Within DFT (PBEsol), AlBPSb in P3m1 is found to have a m_h* (harmonic average over directions) of 0.275 m_0, a VRH shear modulus G of 57.98 GPa, a Hill-averaged Young's modulus of 143.5 GPa, a c11 of 180.9 GPa and a c12 of 49.65 GPa.

rock salt calcium sulfide in #225 (at 4 GPa) was studied in DFT (PBEsol), where its m_h* (harmonic average over directions) equals 0.453 m_0, its VRH shear modulus G equals 47.19 GPa, its Hill-averaged Young's modulus equals 117.7 GPa, its c11 equals 179.4 GPa and its c12 equals 26.85 GPa.

ScGaN2 in #166 was studied in optB86b-vdW (remark: doubtful), where its m_h* (harmonic average over directions) equals 0.631 m_0.

ZrCO4 in #141 was studied in vdW-DF, where its m_h* (harmonic average over directions) equals 2.333 m_0.

Within GLLB-SC, In2AlN3 in #164 (remark: doubtful) is found to have a m_h* (harmonic average over directions) of 0.698 m_0.

Within PBE+D3(BJ), MgLi2O2 in P-3m1 is found to have a m_h* (harmonic average over directions) of 1.263 m_0, a VRH shear modulus G of 93.07 GPa, a Hill-averaged Young's modulus of 220.9 GPa, a c11 of 247.9 GPa and a c12 of 65.07 GPa.

Within DFT (PBEsol), B3 aluminum arsenide ((111) biaxial strain, ε = -0.8%) is found to have a m_h* (harmonic average over directions) of 0.237 m_0, an elastic strain energy of 1.480 meV atom⁻¹ and an average in-plane normal stress (+ tensile, − compressive) of -1.293 GPa.

Within DFT (PBEsol), rock salt strontium sulfide is found to have a m_h* (harmonic average over directions) of 0.503 m_0, a VRH shear modulus G of 34.66 GPa, a Hill-averaged Young's modulus of 85.46 GPa, a c11 of 122.9 GPa and a c12 of 18.55 GPa.

rhombohedral barium titanate in #160 (uniaxial strain ∥ [0001]: -1.5%) was studied in r2SCAN meta-GGA, where its m_h* (harmonic average over directions) equals 1.245 m_0.

zinc-blende InP in F-43m (+2% biaxial strain in the (111) plane, other dimensions held) was studied in r2SCAN meta-GGA, where its m_h* (harmonic average over directions) equals 0.144 m_0, its elastic strain energy equals 9.283 meV atom⁻¹ and its average in-plane normal stress (+ tensile, − compressive) equals 3.090 GPa. Experimentally, unstrained InP (F-43m) has a hole mass of 0.56 m_e (300 K).

zinc-blende GaP in F-43m (+2.4% biaxial strain in the (001) plane) was studied in DFT (PBEsol), where its m_h* (harmonic average over directions) equals 0.187 m_0, its VRH shear modulus G equals 51.43 GPa, its Hill-averaged Young's modulus equals 125.9 GPa, its elastic strain energy equals 9.494 meV atom⁻¹ and its average in-plane normal stress (+ tensile, − compressive) equals 3.121 GPa. In the lab, unstrained GaP (F-43m) shows a hole mass of 0.5 m_e (298 K), a shear modulus of 56 GPa (polycrystal, 298 K) and a Young's modulus of 140 GPa.

Within DFT (PBEsol), Ga3AlP4 in P-43m (on the lattice of Ga3AlAs4) is found to have a m_h* (harmonic average over directions) of 0.183 m_0.

c-boron phosphide was studied in DFT (PBE), where its m_h* (harmonic average over directions) equals 0.282 m_0, its VRH shear modulus G equals 162.2 GPa, its Hill-averaged Young's modulus equals 364.6 GPa, its c11 equals 339.7 GPa and its c12 equals 72.77 GPa. As measured, BP (F-43m) has a shear modulus of 136 GPa, a Young's modulus of 324 GPa, a C11 of 315 GPa (293 K) and a C12 of 100 GPa (zincblende, 298 K, Brillouin scattering).

β-cristobalite SiO2 in I-42d (+1% uniaxial strain along [001]) was studied in DFT (PBE), where its m_h* (harmonic average over directions) equals 3.301 m_0.

Within PBE+D2, zinc blende boron arsenide is found to have a m_h* (harmonic average over directions) of 0.234 m_0.

rock salt calcium selenide (at 6 GPa) was studied in DFT (PBEsol), where its m_h* (harmonic average over directions) equals 0.352 m_0, its VRH shear modulus G equals 42.63 GPa, its Hill-averaged Young's modulus equals 107.8 GPa, its c11 equals 180.0 GPa and its c12 equals 24.33 GPa.

Within DFT-LDA, In2ScN3 in #164 is found to have a m_h* (harmonic average over directions) of 0.404 m_0.

rock salt barium telluride in #225 (uniaxial strain ∥ [110]: -1.5%) was studied in DFT (PBEsol), where its m_h* (harmonic average over directions) equals 0.361 m_0, its VRH shear modulus G equals 18.01 GPa, its Hill-averaged Young's modulus equals 45.71 GPa, its elastic strain energy equals 1.100 meV atom⁻¹ and its uniaxial stress (tension positive) equals -0.530 GPa.

B1 magnesium oxide ((111) biaxial strain, ε = -2.4%) was studied in DFT (PBEsol), where its m_h* (harmonic average over directions) equals 0.852 m_0, its VRH shear modulus G equals 139.8 GPa, its Hill-averaged Young's modulus equals 334.9 GPa, its elastic strain energy equals 13.95 meV atom⁻¹ and its average in-plane normal stress (+ tensile, − compressive) equals -10.33 GPa. In experiments on unstrained MgO (NaCl type, Fm-3m), the Young's modulus is 310 GPa (polycrystal). In experiments on unstrained MgO (periclase, Fm-3m), the shear modulus is 130.8 GPa (298 K).

BeZnS2 in #115 (uniaxial strain ∥ [001]: -1.2%) was studied in SCAN, where its m_h* (harmonic average over directions) equals 0.454 m_0, its elastic strain energy equals 0.721 meV atom⁻¹ and its uniaxial stress (tension positive) equals -1.083 GPa.

cesium silver antimony chloride double perovskite ((111) biaxial strain, ε = +2.4%) was studied in DFT (PBEsol), where its m_h* (harmonic average over directions) equals 0.382 m_0, its elastic strain energy equals 3.680 meV atom⁻¹ and its average in-plane normal stress (+ tensile, − compressive) equals 0.866 GPa.

wurtzite AlN in P63mc was studied in PBEsol+D3(BJ), where its m_h* (harmonic average over directions) equals 0.661 m_0.

Ga2S3 (gallium(III) sulfide) in #167 was studied in DFT (PBEsol), where its m_h* (harmonic average over directions) equals 0.552 m_0, its VRH shear modulus G equals 31.47 GPa, its Hill-averaged Young's modulus equals 84.97 GPa, its c11 equals 154.6 GPa and its c12 equals 84.03 GPa.

Within DFT (PBEsol), rock-salt BaS in Fm-3m (-1% biaxial strain in the (001) plane) is found to have a m_h* (harmonic average over directions) of 0.540 m_0, a VRH shear modulus G of 26.72 GPa, a Hill-averaged Young's modulus of 68.08 GPa, an elastic strain energy of 2.580 meV atom⁻¹ and an average in-plane normal stress (+ tensile, − compressive) of -1.247 GPa.

Within PW91, MgZnO2 in P-4m2 (+1.6% biaxial strain in the (100) plane) is found to have a m_h* (harmonic average over directions) of 0.766 m_0, an elastic strain energy of 3.931 meV atom⁻¹ and an average in-plane normal stress (+ tensile, − compressive) of 3.069 GPa.

Within DFT-LDA, CdZnS2 in #115 (lattice fixed to that of CdZnSe2) is found to have a m_h* (harmonic average over directions) of 0.277 m_0.

Within DFT (PBEsol), BGaP2 in #115 (remark: doubtful: the gap is so narrow that the bands may be inverted) is found to have a m_h* (harmonic average over directions) of 0.238 m_0.

Within DFT-LDA, zinc-blende ZnS in F-43m (+3% biaxial strain in the (001) plane) is found to have a m_h* (harmonic average over directions) of 0.340 m_0 and an elastic strain energy of 9.045 meV atom⁻¹. Measurements on unstrained ZnS (zincblende, F-43m) find a hole mass of 0.59 m_e (300 K).

Within r²SCAN+D3(BJ), berndtite (tin disulfide) in #164 ((0001) biaxial strain, ε = -1%) is found to have a m_h* (harmonic average over directions) of 0.594 m_0, an elastic strain energy of 2.454 meV atom⁻¹ and an average in-plane normal stress (+ tensile, − compressive) of -1.728 GPa.

Within DFT-LDA, Al3PAs2 in #156 ((10-10) biaxial strain, ε = +2%) is found to have a m_h* (harmonic average over directions) of 0.253 m_0.

Within mBJ, AgRhO2 in R-3m (on the lattice of NaRhO2) is found to have a m_h* (harmonic average over directions) of 3.415 m_0.

HfSiC2 in P3m1 was studied in WC, where its m_h* (harmonic average over directions) equals 0.890 m_0.